With r²SCAN+rVV10, we obtain for the reaction C4H4N* + H2 → pyrrole + H* at a full inhibitor layer of pyrrole (bound by pyrrole + OH* → C4H4N* + H2O; 2.7 per nm²) on amorphous Al2O3 surface bearing 7.2 OH groups per nm² (1.11 nm² surface unit cell) (remark: one patch of a glass that a learned potential made; the slab has a lower form) a net Bader charge of the reacting Al atom at the TS of 2.58 e and a net Bader charge of the reacting N atom at the TS of -1.39 e.